In-Ga-Zn oxide (amorphous, 1:3:6 metal atomic ratio), Zn atom (bonded to 5 O; 3.30 Å from the defect) at an O vacancy holding two H (charge +2; as one H on metal and a hydroxyl; the missing O was bonded to 1 In, 1 Ga and 1 Zn; nearest metals Ga at 2.1 Å, Zn at 2.5 Å, In at 2.7 Å, Zn at 3.3 Å and Ga at 3.5 Å) by r2SCAN (remark: not checked against measurements; a learned potential made the glass; without the cell's charged background, about 0.2 eV higher per unit of positive charge; with the core hole its sign may differ) -> initial-state Zn 1s binding-energy shift (relative to its element's mean in the defect-free film) 0.01 eV, initial-state Zn 1s binding-energy shift (relative to the same atom without the defect) -0.09 eV
methylated a-SiO2 representing SiOCH, with surface densities of 2.8 nm⁻² for Si-CH3 and 1.4 nm⁻² for OH, reaction O-H* + Al(iBu)3 → O-Al(iBu)2* + isobutane (Al(iBu)3 = triisobutylaluminium), 1.45 nm² supercell by r²SCAN+rVV10 (remark: not checked against measurements; one patch of a glass that a learned potential made; the slab may have a lower form) -> reaction energy (from the separated reactants to the adsorbed products) -2.76 eV, reaction energy (from the separated reactants to the separated products) -2.38 eV, desorption energy of the gaseous product 0.38 eV